DFT results

Crystal; Symmetry; System; Method; Remark; Result
MgCdS2; P3m1; -; DFT-PBE; -; energy of formation -1.0 eV/atom
Y2GaInN4; R3m; -; MACE-MPA-0+D3(BJ) (machine-learned potential); without LO-TO splitting; top optical phonon 541 cm-1
WTi3O8; C2/m; -; DFT-r2SCAN; -; volume 11 Å³/atom
D03 Fe3Ga; -; -; SevenNet-0 (machine-learned potential); -; lowest optical phonon at the zone centre (negative if imaginary) 137.8 cm⁻¹
K4Ag2AsBi; Amm2; -; PET-MAD-S 1.6+D3(BJ) (machine-learned potential); -; "shear modulus (Hill average) 8.30 GPa; Young's modulus (Hill average) 21.99 GPa; Poisson's ratio (Hill average) 0.325; longitudinal speed of sound in a polycrystal 2.726 km/s; transverse speed of sound in a polycrystal 1.388 km/s; elastic Debye temperature 146.4 K"
ScSbTe3; -; free-standing 2D crystal; DFT-HSE06; -; calculated band gap 0.8 eV
GeSiAs2Cl2; Pmm2; -; r2SCAN+D3(BJ); -; volume 25 Å³/atom
SrMgO2; R-3m; at 4 GPa; PET-MAD-S 1.6 (machine-learned potential); -; "shear modulus (Hill average) 71.63 GPa; Young's modulus (Hill average) 180.7 GPa; elastic constant C11 199.0 GPa; elastic constant C12 94.70 GPa; elastic constant C13 70.39 GPa; elastic constant C33 273.2 GPa"
RbMgNdHg; F-43m; -; DFT-PBEsol; "not the ground state; doubtful: the cells may be in different spin or electronic states, so their differences needn't come from the stated change"; "density of states within about 0.2 eV of the Fermi level 5.101 states/eV per atom; mean Fermi velocity 0.678 10⁵ m/s; spin polarisation near the Fermi level 80.40 %; largest spin moment on one atom 3.360 μB"
NbW3; R-3m; -; DFT-PBE; doubtful: it includes the strain energy of another functional's geometry; energy of formation 0.5 eV/atom
YSc2InN4; I-4m2; -; optB88-vdW; -; energy of formation -1.5 eV/atom
SiWO5; I4mm; at 8 GPa; DFT-PBEsol; doubtful; mean electron mass 1.02 m_e
Ta5HfC3Si3; Cm; biaxially strained by -3% in the (001) plane; DFT-PBEsol; -; "lattice constant a 19.20 Å; lattice constant b 3.039 Å; lattice constant c 5.685 Å; density 12.33 g/cm³; mean distance to the nearest neighbour 2.245 Å; shortest distance from Si to its first shell of neighbours 2.370 Å"
MgCdSSe; R3m; same cell size and shape as MgPbSSe; DFT-PBE; -; calculated band gap 0.6 eV
CuCd; Pm-3m; on the lattice of CuZn; PBEsol+SOC; -; "density of states within about 0.2 eV of the Fermi level 0.216 states/eV per atom; mean Fermi velocity 14.75 10⁵ m/s"
Si7C4Ge3; Imm2; +3% biaxial strain in the (001) plane; MACE-MPA-0 (machine-learned potential); -; volume 15 Å³/atom